Calculations on Ti5CN4 [I4/m, tetragonal] with r²SCAN yield a crystal density of 5.32 g/cm³, an energy relative to competing phases of 1 meV atom⁻¹, an atomisation energy per atom of 6.79 eV atom⁻¹ and a Fermi-level density of states of 0.38 per eV per atom.

Calculations on Tc8GeSi [Amm2] with r²SCAN yield a crystal density of 10.46 g/cm³, an atomisation energy per atom of 5.93 eV atom⁻¹ and a Fermi-level density of states of 0.791 per eV per atom.

With r²SCAN, we obtain for SmTaO4 [P2/c] a crystal density of 8.50 g/cm³ and an energy relative to competing phases of -67 meV atom⁻¹. In the lab, SmTaO4 (C2/c) shows a density of 8.55 g/cm³ (X-ray diffraction).

With r²SCAN, we obtain for VNbB2C [R3m, rhombohedral] a crystal density of 6.40 g/cm³, an atomisation energy per atom of 6.86 eV atom⁻¹ and a Fermi-level density of states of 0.423 per eV per atom.

Calculations on CaBe3O4 [P-62c] with r²SCAN yield a crystal density of 2.80 g/cm³, an energy relative to competing phases of 78 meV atom⁻¹ and an atomisation energy per atom of 6.07 eV atom⁻¹.

With r2SCAN+rVV10, we obtain for NH8In8PI10 [P-4, tetragonal] a crystal density of 4.88 g/cm³ and an atomisation energy per atom of 2.63 eV atom⁻¹.

With r2SCAN+rVV10, we obtain for WHfBaKO6 [F-43m, cubic] a crystal density of 7.94 g/cm³, an energy relative to competing phases of 34 meV atom⁻¹, an atomisation energy per atom of 6.56 eV atom⁻¹ and a Fermi-level density of states of 0.22 per eV per atom.

With r²SCAN, we obtain for half-Heusler NiTiSi a crystal density of 5.26 g/cm³, an energy relative to competing phases of 47 meV atom⁻¹ and an atomisation energy per atom of 5.49 eV atom⁻¹.

Calculations on Sc3P2S [P63/mmc] with r²SCAN yield a crystal density of 3.41 g/cm³, an energy relative to competing phases of 15 meV atom⁻¹, an atomisation energy per atom of 5.52 eV atom⁻¹ and a Fermi-level density of states of 0.24 per eV per atom.

With r²SCAN, we obtain for CdP2 [I4122] a crystal density of 4.31 g/cm³, an energy relative to competing phases of 20 meV atom⁻¹ and an atomisation energy per atom of 2.81 eV atom⁻¹. As measured, CdP2 (α, Pna21) has a density of 4.19 g/cm³ (single crystal, directly measured density).

With r2SCAN+rVV10, we obtain for Sb3AsO6 [P21, monoclinic] a crystal density of 5.33 g/cm³, an energy relative to competing phases of 18 meV atom⁻¹ and an atomisation energy per atom of 4.26 eV atom⁻¹.

With r2SCAN+rVV10, we obtain for rock-salt magnesium selenide a crystal density of 4.23 g/cm³, an energy relative to competing phases of -720 meV atom⁻¹ and an atomisation energy per atom of 3.73 eV atom⁻¹. In experiments on it, the density is 4.21 g/cm³ (rock salt). In experiments on MgSe (phase not stated), the cohesive energy is 662 kJ/mol (heats of formation).